cubic LiCa26O27 (No. 225) / r²SCAN / net magnetic moment μ 0.00 μB/atom
trigonal SnSb4Se7 (No. 164) / HSE06+D3 / net magnetic moment μ 0.00 μB/atom
tetragonal Li8Cd (No. 139) / r²SCAN / net magnetic moment μ 0.00 μB/atom
trigonal CaTa2C3 (No. 164) / r²SCAN / net magnetic moment μ 0.00 μB/atom
triclinic TlGeF3 (No. 1) / r²SCAN+rVV10 / net magnetic moment μ 0.00 μB/atom
Mn11Ge8 (Pnma) / r²SCAN / net magnetic moment μ 1.72 μB/atom; vs observed: saturation moment per atom = 0.029 μB (Mn11Cr8 type, ferromagnetic state above 150 K)
tetragonal LaSnTe (No. 129) / r²SCAN / net magnetic moment μ 0.00 μB/atom
cubic Ti3NbSi3 (No. 221) / r²SCAN / net magnetic moment μ 0.00 μB/atom
tetragonal ErNbSi (No. 129) / r²SCAN (remark: 4f moments left out) / net magnetic moment μ 0.22 μB/atom
ScPd6Si4 (P-6m2) / r²SCAN / net magnetic moment μ 0.00 μB/atom
cubic VRh3 (No. 221) / r²SCAN / net magnetic moment μ 0.00 μB/atom
monoclinic GaV3O9 (No. 11) / HSE06 / net magnetic moment μ 0.00 μB/atom